Simulation summary

Calculations on the (110) surface of tetragonal Ruddlesden-Popper Sr3Hf2O7 in I4/mmm (ending in half a plane of O over Sr3Hf2O3, from the bulk band edges) with DFT (r2SCAN) yield a valence band maximum below the vacuum level of 6.02 eV.